Calculated properties

| formula | case | functional | ¹⁴N nuclear quadrupole coupling constant [MHz] | net unpaired spin inside the atomic Voronoi polyhedron [electrons] |
|---|---|---|---|---|
| AlN (aluminium nitride) | defect pair of a vacant nitrogen site and gallium at the aluminum position, charge -2, spin 1/2, about Cs symmetry, nucleus: N with 4 Al at 1.88 to 2.01 Å, 2.01 Å from the atom with the most spin, mean of 2 alike | r2SCAN on HSE06 geometries | 0.47 | 0.033 |